DFT results

## TlSe2Cl6 (C2/c)
r2SCAN+rVV10 results
spin polarization of the current: -99 %

## Ba$_{2}$YIrO$_{6}$ (Fm$\bar{3}$m)
DFT-r2SCAN results
unscreened free-carrier plasma energy ħω_p: 1.86 eV
lowest plasmon energy: 0.98 eV
width of the transparent region above the plasmon frequency: 1.23 eV
solar absorptance of an opaque sample: 79 %
visible light transmittance of a 10 nm film: 81 %
average interband ε₂ between 800 and 2500 nm: 0.26

## Sr$_{3}$Ir$_{2}$Ge$_{2}$ (Pbcm)
DFT-r2SCAN results
Sr 4d PDOS at E$_{F}$ (states/eV/Sr atom): 0.26
Ir 5d PDOS at E$_{F}$ (states/eV/Ir atom): 0.45
Ge 4s PDOS at E$_{F}$ (states/eV/Ge atom): 0.014
Ge 4p PDOS at E$_{F}$ (states/eV/Ge atom): 0.45

## FeTaO$_{4}$ (Pnc2)
r2SCAN+U shifted to the HSE06 gap results
long-wavelength limit of the optical refractive index n$_{∞}$: 2.25
electronic contribution to the dielectric constant: 5.04
index of refraction n for 589 nm light: 2.33
zero-frequency electronic birefringence Δn(0): 0.093
birefringence (λ = 589 nm): 0.100
Abbe's number: 19